First-principles data

[r2SCAN meta-GGA] GdInO3 (space group P63cm): Gd root mean square displacement (1D RMSD) at 298 K = 0.066 Å, In root mean square displacement (1D RMSD) at 298 K = 0.066 Å, O root mean square displacement (1D RMSD) at 298 K = 0.078 Å
[r2SCAN+rVV10] chalcopyrite InAlAs2: In root mean square displacement (1D RMSD) at 298 K = 0.103 Å, Al root mean square displacement (1D RMSD) at 298 K = 0.096 Å, As root mean square displacement (1D RMSD) at 298 K = 0.092 Å
[r2SCAN meta-GGA] NaInW2O8 (space group P2/c): Na root mean square displacement (1D RMSD) at 298 K = 0.109 Å, In root mean square displacement (1D RMSD) at 298 K = 0.074 Å, W root mean square displacement (1D RMSD) at 298 K = 0.068 Å, O root mean square displacement (1D RMSD) at 298 K = 0.089 Å
[r2SCAN meta-GGA] SrSc4Si5O17 (space group P21/m): Sr root mean square displacement (1D RMSD) at 298 K = 0.086 Å, Sc root mean square displacement (1D RMSD) at 298 K = 0.066 Å, Si root mean square displacement (1D RMSD) at 298 K = 0.063 Å, O root mean square displacement (1D RMSD) at 298 K = 0.086 Å